{"compound": "lanthanum zirconium sulfide La2ZrS5", "space_group": "Pnma", "system": "(011) surface", "method": "r²SCAN", "surface energy [J/m2]": 0.6}
{"compound": "olivine-type Mg2SiSe4", "method": "HSE", "remark": "without LO-TO splitting", "highest zone-center phonon [cm-1]": 472}
{"compound": "zirconium niobium carbide Zr2NbC3", "space_group": "P-3m1", "method": "r²SCAN", "magnetic moment [μB/atom]": 0.0}
{"compound": "Ba2YInTe5", "space_group": "Cmc21", "method": "Boltzmann equation in r²SCAN", "share of the lattice thermal conductivity that is tunnelling between modes at 300 K by the Boltzmann equation in r2SCAN [%]": 10.14, "ratio of the best direction's lattice thermal conductivity to the worst's at 300 K by the Boltzmann equation in r2SCAN": 3.27, "lattice thermal conductivity in its worst direction at 300 K by the Boltzmann equation in r2SCAN [W/(m K)]": 0.57, "mean width of the phonons, as a share of their frequency, at 300 K by the Boltzmann equation in r2SCAN [%]": 1.88, "mean lattice thermal conductivity at 300 K by the Boltzmann equation in r2SCAN [W/(m K)]": 1.07}
{"compound": "cesium zinc gold selenide CsZnAuSe2", "space_group": "Cmme", "system": "(010) surface", "method": "r²SCAN", "surface energy [J/m2]": 0.2}
{"compound": "barium lanthanum tantalum oxide Ba2LaTaO6", "space_group": "C2/m", "method": "MPB, on r²SCAN with the gap of HSE06", "shortest wavelength at which a waveguide's dispersion is anomalous [nm]": 597}
{"compound": "beryllium phosphide BeP2", "space_group": "C2/c", "method": "r²SCAN+rVV10", "bulk modulus [GPa]": 97}
{"compound": "barium titanium selenide BaTi4Se8", "space_group": "R-3m", "method": "G₀W₀@r²SCAN", "narrowing of the bands at the Fermi level by G0W0 from r2SCAN [%]": -4, "occupied bandwidth by G0W0 from r2SCAN [eV]": 6.23, "quasiparticle weight Z at the Fermi level by G0W0 from r2SCAN": 0.564}